Computed values

HISS gives the (11-20) surface plane of NbTaCr<sub>2</sub>C<sub>4</sub> (R-3m, #166) (4.6 Å thick film) a magnetic moment of 0.58 μB/atom.

DFT-PBEsol predicts that ZnSrF<sub>5</sub> (C2/c, #15) (remark: doubtful: the average over energy may be far from the value at the Fermi level itself, and can even change the other way) has a N(E) within ~0.4 eV of E<sub>F</sub> of 0.767 states/eV per atom.

WC predicts that Mn2Co4ZnIn (P4/mmm) has a N(E) within ~0.4 eV of E<sub>F</sub> of 1.085 states/eV per atom, a spin polarization near E<sub>F</sub> of 30.96 % and a maximum site-projected spin moment of 2.792 Bohr magnetons.

SevenNet-0 (machine-learned potential) predicts that SnScY (P4/nmm, #129) has a second-order elastic constant C<sub>44</sub> of 16.98 GPa, an isotropic Poisson ratio (VRH) of 0.393, a polycrystalline longitudinal sound velocity of 4.146 km s⁻¹, an isotropic aggregate V<sub>S</sub> of 1.742 km s⁻¹ and a Debye temperature derived from elastic moduli of 195.5 K.

DFT-HSE06 gives the (110) surface of MgTiZn2 (Fm-3m) (6.7 Å film) a computed bandgap of 0.00 eV.

DFT-HSE06 predicts that Ag<sub>Al</sub> in AlCuPt<sub>2</sub> (P4/mmm, #123) (1-in-8 replacement) has a N(E) within ~0.4 eV of E<sub>F</sub> of 0.190 states/eV per atom.

DFT-r2SCAN gives Gd<sub>Zr</sub> in ZrO<sub>2</sub> (P4<sub>2</sub>/nmc, #137) (1-in-8 replacement) a total magnetic moment per cell of 6 Bohr magnetons and a maximum site-projected spin moment of 6.669 Bohr magnetons.

DFT-HSE06 gives the (110) surface of W2MoGe3Si3 (I4mm) (6.9 Å film) a work function φ of 4.36 eV.

DFT-HSE06 predicts that a neutral Si vacancy in Sc3Si2 (P4/mbm) (30-atom cell, Sc-rich) (remark: doubtful: it includes the strain energy of another functional's geometry) has an energy of formation of 0.59 eV.

DFT-PBEsol gives neutral Ga<sub>Sb</sub> (next to 4 In) in GaIn<sub>3</sub>PSb<sub>3</sub> (P1, #1) (supercell size: 32 atoms, reference: pure elements) an energy of formation of 1.27 eV.

PET-OMAD-S (machine-learned potential) gives neutral As<sub>i</sub> in Y<sub>3</sub>LaAs<sub>4</sub> (Cmmm, #65) (supercell size: 48 atoms, reference: pure elements) an energy of formation of 2.34 eV.

HISS predicts that the (1 1 0) surface plane of Co<sub>2</sub>HfSc (P4/mmm, #123) (4.4 Å thick film) (remark: doubtful) has a work function φ of 3.93 eV.

DFT-PBEsol predicts that the (110) surface of UCo (I213) (8.8 Å film) has a work function φ of 3.47 eV.

r²SCAN+rVV10+SOC predicts that the (1 0 0) surface plane of Mo<sub>4</sub>W<sub>5</sub> (C2/m, #12) (18.9 Å thick film) has a work function φ of 4.13 eV.

DFT-r2SCAN predicts that the (1 1 0) surface plane of AlLa<sub>2</sub>Mg (P4/mmm, #123) (5.3 Å thick film) has a N(E) within ~0.2 eV of E<sub>F</sub> of 0.878 states/eV per atom.

r²SCAN+D3(BJ) predicts that Si<sub>S</sub> (site 1 of 3) in 6H-ZnS (1-in-24 replacement) has a substitution energy E<sub>sub</sub> of 4.99 eV.